LaSm(BO3)2 [R-3] / HSE06 (remark: 4f moments left out) / magnetic moment 0.00 μB/atom
tetragonal PtSe [P4$_{2}$/mbc, tetragonal] / HSE06 / calculated E$_{gap}$ 1.31 eV
tetragonal CdZn$_{3}$Se$_{4}$ [I-42m, tetragonal] / r2SCAN+rVV10 / mass per unit volume 5.45 g/cm3 / formation energy ΔE$_{cp}$ relative to the most competing phases 7 meV atom⁻¹ / E$_{coh}$ 2.94 eV per atom
Sr3Ca6Sn2GeS12 [P3m1] / r2SCAN+rVV10 / bulk modulus B$_{0}$ 52 GPa
orthorhombic Y$_{3}$GeS$_{2}$ [Immm, orthorhombic] / r2SCAN / median-to-maximum ratio of the plasma frequencies along the three principal axes 0.92 / planar-surface α$_{s}$ 60 % / daylight transmittance at a film thickness of 10 nm 49 % / quasi-static Q$_{LSPR}$ (−ε$_{1}$/ε$_{2}$) at 633 nm 0.00 / optical reflectivity at a wavelength of 633 nm 30 % / variation of reflectance R with polarisation at 633 nm 3 points
monoclinic Y$_{2}$CS [C2/m, monoclinic] / HSE06 / formation energy from the elements -1.20 eV per atom
V3GaB8 [P6/mmm] / r2SCAN / calculated E$_{gap}$ 0.00 eV
211 MAX phase Ta$_{2}$AlC / r2SCAN / bulk modulus B$_{0}$ 208 GPa [experiment: bulk modulus 251 GPa (MAX phase)]
La4Bi2Sb [I-42d], (301) surface / PBEsol / surface energy per unit area 0.88 J m⁻²
trigonal VMoTe$_{2}$Cl$_{2}$ [P3m1, trigonal], temperature: 300, grain: 50 / r2SCAN+rVV10 (remark: without scattering by spins) / max. principal κ$_{L}$ (300 K, BTE, r2SCAN) 22.92 W m⁻¹ K⁻¹ / isotopically pure average lattice thermal conductivity at 300 K (r2SCAN, BTE) 16.30 W m⁻¹ K⁻¹ / BTE-calculated LTC along the a axis at 300 K using r2SCAN 22.92 W m⁻¹ K⁻¹ / r2SCAN lattice thermal conductivity κ$_{L}$ in the b direction at 300 K from the phonon Boltzmann equation 22.92 W m⁻¹ K⁻¹ / κ$_{ph}$ ∥ c (300 K, BTE, r2SCAN) 0.66 W m⁻¹ K⁻¹
cubic Laves phase CuBe$_{2}$(1 0 0) / r2SCAN / electron work function 4.85 eV
Ag2BeSiO4 [I-4] / HSE06 (remark: or more) / smallest HSE06 direct gap between the first and second conduction bands near the band edge 3 eV